Computed values

* Pd₂V₅ in I4/mmm, tetragonal, at the lattice parameters of Ta₅Pd₂: PBEsol density of states N(E) averaged over approximately EF ± 0.2 eV 1.258 states/eV per atom
* GeSe (germanium selenide) in F4̄3m, cubic, at a pressure of 2 GPa: N12 density of states N(E) averaged over approximately EF ± 0.2 eV 0.232 states/eV per atom, avg. Fermi velocity vF 4.035 10⁵ m/s
* GeHfO₆Sc₂ in P6̄m2, hexagonal, at the lattice parameters of CdSc₂HfO₆: PBEsol density of states N(E) averaged over approximately EF ± 0.2 eV 0.131 states/eV per atom
* CaIrGa6 in P4/mmm: r2SCAN density of states N(E) averaged over approximately EF ± 0.2 eV 0.320 states/eV per atom
* Cl₆CsTaTl in P3m1, trigonal, under biaxial strain of +3% in the (0001) plane, other dimensions fixed: r2SCAN-L density of states N(E) averaged over approximately EF ± 0.2 eV 1.218 states/eV per atom, strain energy per atom 4.677 meV per atom, direction-averaged in-plane stress σip (positive for tension) 1.140 GPa
* CuFeIr₆ in P4/mmm, tetragonal, at the lattice parameters of FePt₆Cu: HSE06 density of states N(E) averaged over approximately EF ± 0.2 eV 0.672 states/eV per atom, electron spin polarization in an energy window around EF -32.17 %, maximum local spin moment 3.692 μB
* HfTi2Se6 in C2/m, -2.4% biaxial strain in the (001) plane, other dimensions held: PBEsol density of states N(E) averaged over approximately EF ± 0.2 eV 0.500 states/eV per atom, strain energy per atom 12.26 meV per atom, direction-averaged in-plane stress σip (positive for tension) -3.506 GPa
* Al₂AsGaN₂ in I4mm, tetragonal: LAK density of states N(E) averaged over approximately EF ± 0.2 eV 0.176 states/eV per atom
* B2 ruthenium aluminide in Pm3̄m, cubic: HSE06 density of states N(E) averaged over approximately EF ± 0.2 eV 0.510 states/eV per atom, avg. Fermi velocity vF 9.056 10⁵ m/s
* Al₃Rh₂Ru in P3̄m1, trigonal, at the lattice parameters of RuNi₂Al₃: vdW-DF-cx density of states N(E) averaged over approximately EF ± 0.2 eV 0.178 states/eV per atom
* CoCu₄Nb in F4̄3m, cubic, -1.5% biaxial strain parallel to (001): BEEF-vdW (remark: doubtful: the average over energy may be far from the value at the Fermi level itself, and can even change the other way) density of states N(E) averaged over approximately EF ± 0.2 eV 0.393 states/eV per atom
* Au₄Cu₄Ru in I4/mmm, tetragonal: PBEsol density of states N(E) averaged over approximately EF ± 0.2 eV 0.790 states/eV per atom, electron spin polarization in an energy window around EF -19.39 %, maximum local spin moment 0.490 μB
* CsIrF6 in R-3m, -0.75% uniaxial strain along [0001]: vdW-DF-C09 (remark: doubtful: the average over energy may be far from the value at the Fermi level itself, and can even change the other way) density of states N(E) averaged over approximately EF ± 0.2 eV 0.964 states/eV per atom
* Co₆GeNi in P6̄m2, hexagonal, -1.5% biaxial strain parallel to (0001): PBEsol+SOC density of states N(E) averaged over approximately EF ± 0.2 eV 1.208 states/eV per atom, maximum local spin moment 1.439 μB, largest orbital moment magnitude on any atom 0.069 μB
* Cr₂Mo₄Ta₃ in P3̄m1, trigonal: optPBE-vdW (remark: doubtful) density of states N(E) averaged over approximately EF ± 0.2 eV 0.611 states/eV per atom
* CsPrS₂ in R3̄m, rhombohedral: HSE06 density of states N(E) averaged over approximately EF ± 0.2 eV 0.656 states/eV per atom, electron spin polarization in an energy window around EF 100 %, maximum local spin moment 2.031 μB